Calculated properties

DFT (r2SCAN) run on YMn2Ge2 in I4/mmm, (001) surface, ending in half a plane of Y over Ge and 2 Mn finished: E_vac − EF = 3.13 eV
r2SCAN with HSE06 band edges run on zinc hexafluorotitanate (ZnTiF₆) in R3̄, rhombohedral, Li substituting for Zn (Li_Zn), growth conditions giving the lowest defect formation energy (remark: further charges may be stable) finished: ΔHf (EF = E_VBM + Eg/2) = -0.27 eV
r2SCAN+rVV10 run on Ba₄PdAg in C2/c, monoclinic finished: bulk layer spacing d = 9.13 angstrom, minimum interlayer atom–atom distance = 4.58 angstrom
r2SCAN+rVV10 run on CaNi in P63/mmc finished: overall nucleus-to-nucleus thickness of the 2D sheet = 3.59 angstrom, relaxation strain of the exfoliated layer = 1.8 %, bulk layer spacing d = 7.32 angstrom, minimum interlayer atom–atom distance = 4.20 angstrom
hybrid DFT (HSE06) run on α-quartz silica in P3₂21, trigonal, Mg-B pair (Mg_Si–B_Si) (remark: the host may rearrange around B_Si–Mg_Si(+2); the host may rearrange around Mg_Si(+1); a lower state of Mg_Si(+1) may be missing) finished: binding energy of the complex (isolated defects minus complex) for EF at the VBM = 1.72 eV
hybrid DFT (HSE06) run on InAsTe₃ in P2₁/m, monoclinic finished: calculated monolayer bandgap Eg = 0.36 eV
hybrid DFT (HSE06) run on kesterite Ag₂ZnGeS₄ in I4̄, tetragonal, F substituting for S (F_S) finished: (−1/+1) CTL above the VBM = 1.56 eV, (−1/+1) CTL below the CBM = 0.59 eV
hybrid DFT (HSE06) run on 1T-tin diselenide (0001) surface, Se termination above Sn, from the bulk band edges finished: electron affinity = 5.19 eV [measured: SnSe2 (P-3m1): electron affinity = 5.18 eV (n-type)]